Relaxed structures from a DFT study of interstitial B at the coincidence interface of Al3Sc(111) with N-terminated TiN(111)

They can include metastable forms and reference structures, such as a clean host or a free molecule. Learned potentials proposed many of the starting structures, and made any amorphous part.

A periodic cell (Al54BN48Sc18Ti36), relaxed in r2SCAN with the first 36 atoms held:
157
Lattice="8.6688 5.0049 0 -8.6688 5.0049 0 2.8896 -1.6683 21.8474" pbc="T T T"
Ti 1.438 -0.829 17.757
Ti -2.889 1.67 17.79
Ti -0.014 1.67 17.79
Ti 2.89 1.67 17.79
Ti 5.765 1.67 17.79
Ti -4.341 4.185 17.79
Ti -1.451 4.177 17.757
Ti 1.438 4.185 17.79
Ti 4.328 4.176 17.757
Ti 7.218 4.185 17.79
Ti 0.001 6.675 17.79
Ti 2.876 6.675 17.79
N 0.024 -0.012 19.089
N 2.853 -0.012 19.089
N -1.451 2.543 19.089
N 4.328 2.543 19.089
N -2.866 4.993 19.089
N -0.037 4.993 19.089
N 2.913 4.993 19.089
N 5.742 4.993 19.089
N 1.438 7.548 19.089
N -4.341 2.508 19.23
N 1.438 2.508 19.23
N 7.218 2.508 19.23
Al 1.438 0.788 20.223
Al -5.83 3.368 20.223
Al -2.852 3.368 20.223
Al -0.051 3.368 20.223
Al 2.928 3.368 20.223
Al 5.728 3.368 20.223
Al 8.707 3.368 20.223
Al -1.451 5.793 20.223
Al 4.328 5.793 20.223
Sc -1.451 0.84 20.412
Sc 4.328 0.84 20.412
Sc 1.438 5.845 20.412
Sc -1.448 0.844 0.812
Al 1.448 0.829 0.823
Al -2.878 3.349 0.834
Al -5.785 3.353 0.831
Al -0.014 3.36 0.822
Al 2.902 3.356 0.82
Al 5.766 3.354 0.831
Sc -4.326 5.842 0.813
Al -1.444 5.843 0.833
Al 4.333 5.836 0.833
Sc 1.441 5.862 0.813
Al 0.006 8.363 0.834
Al -2.871 1.659 3.207
Al 0.012 1.685 3.153
Al 2.923 1.663 3.158
Sc -7.212 4.19 3.177
Al -4.314 4.174 3.201
Sc -1.432 4.188 3.177
Al 1.446 4.218 3.158
Sc 4.32 4.173 3.181
Al 7.216 4.207 3.207
Al -2.882 6.682 3.199
Al 0.003 6.706 3.201
Al 2.892 6.692 3.2
Al -1.47 2.524 5.533
Sc 1.553 2.578 5.478
Al -5.733 5.014 5.528
Al 8.661 4.991 5.534
Al 0.022 5.059 5.527
Sc -4.339 2.512 5.584
Al 4.373 2.501 5.55
Al -2.871 5.004 5.576
Al 5.746 4.997 5.552
Al 2.897 5.058 5.551
Sc -1.449 7.518 5.584
Al 1.443 7.542 5.575
B -0.021 1.67 6.735
Al 5.753 3.288 7.936
Al 2.903 3.356 7.937
Sc -4.36 5.84 7.942
Al -1.466 5.819 7.91
Sc 1.424 5.834 7.941
Al 4.27 5.859 7.936
Al 2.852 8.349 7.912
Al 1.429 0.838 7.963
Al -2.961 3.337 7.967
Al -0.013 3.34 7.966
Sc 7.088 5.772 8.026
Al -0.045 8.296 7.966
Sc -1.464 4.167 10.216
Sc 4.338 4.186 10.215
Sc 1.419 9.18 10.215
Al -0.053 1.65 10.418
Al 2.912 1.651 10.396
Al -4.354 4.233 10.398
Al 1.431 4.218 10.397
Al 7.213 4.215 10.431
Al 0.033 6.646 10.398
Al 2.83 6.65 10.399
Al -2.952 6.652 10.399
Al 5.801 6.66 10.431
N -4.353 2.513 11.401
N 1.439 2.513 11.41
N 7.211 2.502 11.401
N 2.906 0.025 11.534
N 4.323 2.475 11.531
N -2.936 5.029 11.536
N 0.018 5.026 11.534
N 2.848 5.028 11.532
N 1.432 7.475 11.535
N -1.458 2.474 11.552
N 5.799 5.029 11.56
N 8.626 5.027 11.553
Ti 1.439 0.83 12.837
Ti -0.016 3.349 12.838
Ti 2.89 3.348 12.834
Ti 5.76 3.342 12.84
Ti 8.668 3.34 12.84
Ti -2.897 3.351 12.84
Ti -1.457 5.835 12.833
Ti 4.319 5.836 12.84
Ti 2.87 8.351 12.832
Ti -1.456 0.839 12.878
Ti 4.322 0.841 12.865
Ti 1.435 5.842 12.866
N 1.434 -0.829 14.057
N -2.906 1.678 14.072
N -0.003 1.678 14.072
N 2.874 1.678 14.07
N 5.776 1.675 14.071
N -4.346 4.17 14.071
N -1.455 4.176 14.057
N 1.436 4.169 14.07
N 4.325 4.176 14.059
N 7.215 4.168 14.073
N -0.016 6.679 14.07
N 2.884 6.683 14.07
Ti -0.008 0.006 15.317
Ti 2.882 0.004 15.313
Ti -4.343 2.508 15.314
Ti -1.454 2.51 15.317
Ti 1.436 2.508 15.314
Ti 4.325 2.507 15.313
Ti 7.216 2.509 15.314
Ti -2.898 5.012 15.313
Ti -0.009 5.012 15.313
Ti 2.88 5.01 15.314
Ti 5.769 5.011 15.315
Ti 1.437 7.513 15.312
N -1.452 0.84 16.571
N 1.439 0.847 16.557
N 4.327 0.84 16.571
N -5.781 3.339 16.557
N -2.904 3.34 16.557
N -0.001 3.34 16.556
N 2.877 3.339 16.557
N 5.778 3.338 16.557
N 8.656 3.338 16.557
N 1.438 5.845 16.571
N -1.452 5.852 16.557
N 4.326 5.852 16.557

A slab (Al54BN48Sc18Ti36), relaxed in r2SCAN with the first 36 atoms held:
157
Lattice="8.6688 5.0049 0 -8.6688 5.0049 0 0 0 33.49" pbc="T T F"
Ti -2.889 1.67 12.505
Ti -0.014 1.67 12.505
Ti 2.89 1.67 12.505
Ti -7.231 4.176 12.472
Ti -4.341 4.185 12.505
Ti -1.452 4.176 12.472
Ti 1.438 4.185 12.505
Ti 4.328 4.176 12.472
Ti 7.217 4.185 12.505
Ti -2.904 6.675 12.505
Ti 0.001 6.675 12.505
Ti 2.876 6.675 12.505
N -1.452 2.543 13.804
N 4.328 2.543 13.804
N -8.645 4.993 13.804
N -5.816 4.993 13.804
N -2.866 4.993 13.804
N -0.037 4.993 13.804
N 2.913 4.993 13.804
N 5.742 4.993 13.804
N 1.438 7.548 13.804
N -4.341 2.508 13.945
N 1.438 2.508 13.945
N -1.451 7.513 13.945
Al -5.83 3.368 14.939
Al -2.852 3.368 14.939
Al -0.051 3.368 14.939
Al 2.928 3.368 14.939
Al 5.728 3.368 14.939
Al -7.231 5.793 14.939
Al -1.451 5.793 14.939
Al 4.328 5.793 14.939
Al 0.038 8.373 14.939
Sc -1.452 0.84 15.127
Sc -4.341 5.845 15.127
Sc 1.438 5.845 15.127
N -0.006 0.004 6.503
N -4.341 2.507 6.504
N -1.451 2.507 6.503
N 1.439 2.507 6.504
N 4.328 2.507 6.503
N -5.786 5.009 6.503
N -2.896 5.009 6.503
N -0.006 5.009 6.503
N 2.884 5.009 6.503
N 5.773 5.009 6.503
N -1.451 7.512 6.504
N 1.439 7.512 6.503
Ti -1.451 0.839 7.33
Ti 1.439 0.838 7.332
Ti -5.785 3.341 7.332
Ti -2.895 3.341 7.332
Ti -0.006 3.341 7.332
Ti 2.884 3.341 7.332
Ti 5.773 3.341 7.332
Ti -4.341 5.844 7.33
Ti -1.451 5.843 7.332
Ti 1.439 5.844 7.33
Ti 4.328 5.843 7.332
Ti -0.006 8.346 7.332
N -2.895 1.673 8.868
N -0.007 1.673 8.868
N 2.884 1.673 8.868
N -7.23 4.176 8.867
N -4.341 4.176 8.868
N -1.451 4.176 8.867
N 1.439 4.176 8.869
N 4.328 4.176 8.867
N 7.218 4.176 8.869
N -2.896 6.678 8.868
N -0.006 6.678 8.868
N 2.883 6.678 8.868
Ti -0.008 0.007 10.025
Ti -4.341 2.508 10.033
Ti -1.451 2.506 10.025
Ti 1.439 2.508 10.033
Ti 4.328 2.506 10.025
Ti -5.783 5.011 10.025
Ti -2.898 5.012 10.025
Ti -0.004 5.011 10.025
Ti 2.882 5.012 10.025
Ti 5.775 5.011 10.025
Ti -1.45 7.513 10.033
Ti 1.439 7.511 10.025
N -1.452 0.84 11.29
N 1.438 0.844 11.277
N -5.782 3.34 11.277
N -2.9 3.34 11.277
N -0.003 3.34 11.276
N 2.879 3.34 11.277
N 5.777 3.34 11.276
N -4.341 5.845 11.29
N -1.451 5.849 11.277
N 1.438 5.845 11.29
N 4.328 5.849 11.277
N -0.01 8.345 11.277
Al -2.903 1.678 17.406
Al 0.005 1.676 17.406
Al 2.869 1.684 17.396
Al -4.342 4.158 17.394
Sc -1.446 4.167 17.384
Al 1.437 4.168 17.402
Sc 4.322 4.186 17.384
Al -2.885 6.688 17.392
Al -0.019 6.683 17.407
Al 2.888 6.689 17.406
Al -1.456 9.168 17.403
Sc 1.433 9.179 17.384
Al 4.323 2.533 19.743
Al -5.783 5.012 19.736
Al -2.881 4.996 19.742
Sc -4.339 2.515 19.757
Al -1.442 2.496 19.783
Sc 1.444 2.51 19.756
Al -0.009 5.006 19.784
Al 2.875 5.029 19.783
Al 5.767 5.014 19.782
Sc -1.469 7.505 19.759
Al 1.423 7.536 19.797
Al 0.003 9.995 19.796
Al 1.389 0.834 22.141
Al -2.873 3.335 22.125
Al 2.883 3.371 22.127
Al 5.769 3.369 22.145
Al -1.433 5.833 22.148
Sc -4.266 5.896 22.071
Al 2.851 8.312 22.142
Al -0.002 3.323 22.17
Sc 1.419 5.833 22.165
Sc 7.194 5.84 22.164
Al 4.309 5.863 22.172
Al -0.046 8.329 22.168
B -5.844 4.981 23.373
Al 1.396 4.15 24.548
Sc -1.499 4.162 24.49
Sc 4.286 4.152 24.49
Al -0.134 1.648 24.616
Al 2.865 1.663 24.608
Al -4.364 4.176 24.603
Al 7.133 4.196 24.567
Al -0.039 6.605 24.57
Al 2.794 6.592 24.613
Al -2.923 6.67 24.553
Al 5.72 6.663 24.552
Sc 1.296 9.103 24.71
Sc -1.479 7.511 26.846
Sc 1.37 2.481 26.872
Sc 4.255 7.49 26.872
Al -1.528 2.486 27.024
Al -2.987 5.014 27.001
Al -0.042 4.997 27.03
Al 2.815 4.975 27.021
Al 5.731 5.007 27.028
Al -4.397 7.456 27.005
Al 8.532 5.054 27.134
Al 1.399 7.399 27.14
Al -5.807 5.017 27.152

A slab (Al54BN48Sc18Ti36), relaxed in r2SCAN with the first 36 atoms held:
157
Lattice="8.6688 5.0049 0 -8.6688 5.0049 0 0 0 33.49" pbc="T T F"
Ti -2.889 1.67 12.505
Ti -0.014 1.67 12.505
Ti 2.89 1.67 12.505
Ti -7.231 4.176 12.472
Ti -4.341 4.185 12.505
Ti -1.452 4.176 12.472
Ti 1.438 4.185 12.505
Ti 4.328 4.176 12.472
Ti 7.217 4.185 12.505
Ti -2.904 6.675 12.505
Ti 0.001 6.675 12.505
Ti 2.876 6.675 12.505
N -1.452 2.543 13.804
N 4.328 2.543 13.804
N -8.645 4.993 13.804
N -5.816 4.993 13.804
N -2.866 4.993 13.804
N -0.037 4.993 13.804
N 2.913 4.993 13.804
N 5.742 4.993 13.804
N 1.438 7.548 13.804
N -4.341 2.508 13.945
N 1.438 2.508 13.945
N -1.451 7.513 13.945
Al -5.83 3.368 14.939
Al -2.852 3.368 14.939
Al -0.051 3.368 14.939
Al 2.928 3.368 14.939
Al 5.728 3.368 14.939
Al -7.231 5.793 14.939
Al -1.451 5.793 14.939
Al 4.328 5.793 14.939
Al 0.038 8.373 14.939
Sc -1.452 0.84 15.127
Sc -4.341 5.845 15.127
Sc 1.438 5.845 15.127
N -0.006 0.004 6.502
N -4.341 2.507 6.503
N -1.451 2.507 6.502
N 1.439 2.507 6.503
N 4.328 2.507 6.502
N -5.786 5.009 6.502
N -2.896 5.009 6.502
N -0.006 5.009 6.502
N 2.884 5.009 6.502
N 5.773 5.009 6.502
N -1.451 7.512 6.503
N 1.439 7.512 6.502
Ti -1.451 0.839 7.33
Ti 1.439 0.838 7.332
Ti -5.786 3.341 7.332
Ti -2.896 3.341 7.332
Ti -0.006 3.341 7.332
Ti 2.884 3.341 7.332
Ti 5.773 3.341 7.332
Ti -4.341 5.843 7.33
Ti -1.451 5.843 7.332
Ti 1.439 5.843 7.33
Ti 4.328 5.843 7.332
Ti -0.006 8.346 7.332
N -2.896 1.673 8.868
N -0.007 1.673 8.868
N 2.884 1.673 8.868
N -7.23 4.176 8.866
N -4.341 4.176 8.868
N -1.451 4.176 8.867
N 1.439 4.176 8.868
N 4.328 4.176 8.867
N 7.218 4.176 8.868
N -2.896 6.678 8.868
N -0.006 6.678 8.868
N 2.883 6.678 8.868
Ti -0.008 0.007 10.025
Ti -4.34 2.508 10.033
Ti -1.451 2.506 10.025
Ti 1.439 2.508 10.033
Ti 4.328 2.506 10.025
Ti -5.783 5.011 10.025
Ti -2.897 5.012 10.024
Ti -0.004 5.011 10.025
Ti 2.882 5.012 10.025
Ti 5.775 5.011 10.025
Ti -1.451 7.513 10.033
Ti 1.439 7.511 10.025
N -1.452 0.84 11.29
N 1.438 0.844 11.277
N -5.782 3.34 11.276
N -2.9 3.34 11.277
N -0.002 3.34 11.277
N 2.879 3.34 11.277
N 5.777 3.34 11.277
N -4.341 5.845 11.29
N -1.451 5.849 11.277
N 1.438 5.845 11.29
N 4.328 5.849 11.277
N -0.01 8.345 11.277
Al -2.905 1.682 17.403
Al 0.004 1.681 17.401
Al 2.872 1.681 17.401
Sc -7.232 4.176 17.393
Al -4.343 4.164 17.397
Sc -1.45 4.177 17.379
Al 1.439 4.165 17.399
Sc 4.328 4.179 17.38
Al -2.885 6.689 17.397
Al -0.016 6.687 17.403
Al 2.893 6.687 17.4
Al -1.45 9.17 17.4
Al -0.001 0.002 19.787
Sc -4.346 2.513 19.753
Al -1.451 2.508 19.765
Sc 1.439 2.505 19.755
Al 4.327 2.513 19.756
Al -5.8 5.004 19.78
Al -2.897 5.013 19.754
Al -0.006 5.013 19.765
Al 2.882 5.016 19.766
Al 5.771 5.016 19.767
Sc -1.45 7.518 19.75
Al 1.436 7.523 19.788
Sc -1.468 0.854 22.135
Al -0.009 3.335 22.128
Al 2.883 3.341 22.119
Al -2.902 3.353 22.117
Al 5.776 3.356 22.116
Sc 1.434 5.833 22.137
Sc -4.334 5.857 22.099
Al -1.446 5.855 22.117
Al 4.316 5.856 22.131
Al -5.813 3.357 22.167
Al -7.236 5.824 22.17
Al 0.014 8.366 22.166
Sc -1.462 4.194 24.423
Sc 4.326 4.174 24.427
Al -0.073 1.669 24.535
Al 7.189 4.213 24.518
Al -4.345 4.251 24.499
Al 2.833 6.639 24.531
Al -5.729 6.653 24.51
Al -2.889 6.694 24.465
Al 0.003 6.657 24.521
Al -2.931 1.695 24.56
Al 1.433 4.156 24.562
Sc -7.216 4.194 24.68
B -5.365 5.254 26.355
Sc 1.446 2.281 26.836
Sc -4.555 2.663 26.829
Sc -1.477 7.521 26.809
Al -3.022 5.087 26.861
Al -4.353 7.388 26.875
Al -1.609 2.594 26.988
Al -0.039 4.877 26.975
Al 2.861 4.86 26.987
Al 5.627 5.077 26.968
Al 8.259 5.163 26.988
Al 1.353 7.114 26.99
Al -6.722 4.489 27.811
